- Y5Ru4Ga (P4/mmm), neutral Y vacancy (14-fold site), 40-atom cell, from the pure elements: GGA-PBEsol (remark: doubtful: a label or description may not fit the structure that was computed) formation energy 3.25 eV
- TiNbCo16 (C2/m): r²SCAN (remark: doubtful) heat of formation -0.02 eV per atom
- Ba₂Al₃GaSe₈ (Pm): PET-MAD-S 1.6 (machine-learned potential) polycrystalline transverse sound velocity 2.051 km/s, Debye temperature from elastic constants 220.1 K
- MgSc2Hf (R-3m): optPBE-vdW calculated band gap 0.00 eV
- BaAg₂Al₂ (I4/mmm), neutral silver monovacancy (VAg), supercell size: 25 atoms: r²SCAN density of electronic states g(E) within roughly 0.4 eV on either side of the Fermi level 0.517 states/eV per atom
- BaFeTeO₆(11-20) surface (P312), d_slab = 7.6 Å: HSE (remark: doubtful: the k-mesh, or the interpolation on it, may be too coarse) calculated band gap 0.27 eV
- Ba₄Cd₂As₃P (Cm): GGA-PBEsol heat of formation -0.89 eV per atom
- Ga₂AlAsSe₃(010) surface (Cm), d_slab = 3.9 Å: r2SCAN+D3(BJ)-ATM E_surf 0.49 J/m²
- LuYO₄(010) surface (Cm), d_slab = 9.1 Å: r²SCAN VBM depth below vacuum 4.25 eV
- wurtzite CdSe (P63mc), Hg substituting for Cd, 1 in 18: r2SCAN50 calculated largest E_g near the Fermi energy 3.848 eV, calculated E_gap (HOMO-LUMO) 3.848 eV; vs experiment: undoped CdSe (P63mc): band gap = 1.74 eV (300 K)
- CaPbF6 (Fm-3m), In substituting for Pb, 1 in 4: HSE (remark: doubtful: the run may have ended in a false, metastable or unconverged electronic or spin state) calculated largest E_g near the Fermi energy 5.474 eV, calculated E_gap (HOMO-LUMO) 0.000 eV
- K2MgH3F (Immm): DFT-LDA m_h* (harmonic average over directions) 1.500 m_e
- epsilon-InSe (P-6m2), Pb substituting for Se (site 1 of 2), 1 in 16: r2SCAN+rVV10 a 4.002 angstrom, lattice constant c 17.22 angstrom, mean dopant-site bond length (CN = 3) 3.036 angstrom, lattice volume change on a per-atom basis 1.393 %
- Y2Ni2Sn (Immm), (010) surface, 5.6 Å film: DFT-LDA (remark: doubtful: it includes the strain energy of another functional's geometry) E_surf 1.47 J/m²
- BaMnPF(100) surface (P4/nmm), d_slab = 7.9 Å: r²SCAN density of electronic states g(E) within roughly 0.2 eV on either side of the Fermi level 0.308 states/eV per atom, spin polarisation near the Fermi level -2.47 %, largest on-site spin moment 3.638 μ_B
- rubidium rhodizonate (RbC₃O₃) (C2/m): HSE calculated largest E_g near the Fermi energy 2.837 eV, calculated E_gap (HOMO-LUMO) 1.527 eV